Li₂FeBr₄ [No. 65], Cr_Fe center, 1/4 substitution by hybrid DFT (HSE06) (remark: doubtful: two programs disagree under PBEsol) -> calculated largest gap near EF 2.848 eV
Mn₂SCl₂ [No. 12] by hybrid DFT (HSE06) -> calculated largest gap near EF 3.853 eV, calculated highest occupied to lowest unoccupied eigenvalue gap 3.853 eV, maximum site-projected spin moment 4.507 μB
GaAlN2 [P3m1] by DFT (r2SCAN) -> calculated largest gap near EF 3.013 eV, calculated highest occupied to lowest unoccupied eigenvalue gap 3.013 eV
NaAgF₂ [No. 194], K_Na center, 1/8 substitution by hybrid DFT (HSE06) -> calculated largest gap near EF 3.250 eV, calculated highest occupied to lowest unoccupied eigenvalue gap 3.250 eV